Crystal & Functional & Work of separation W$_{sep}$ [J/m2] & Shortest distance across the interface [Å] & Interface dipole potential [eV] \\
\hline
tetragonal InGaAs$_2$(100) [zincblende (110)] with an orthorhombic InS(010) overlayer & r2SCAN+rVV10 & 1.04 & 2.29 & 0.91 \\